{"compound": "YCoIn4", "space_group": "Pmma", "method": "r2SCAN meta-GGA", "yttrium 4d density of states at the Fermi energy per eV per yttrium atom": 0.32, "cobalt 3d density of states at the Fermi energy per eV per cobalt atom": 0.42, "indium 5s density of states at the Fermi energy per eV per indium atom": 0.025, "indium 5p density of states at the Fermi energy per eV per indium atom": 0.093}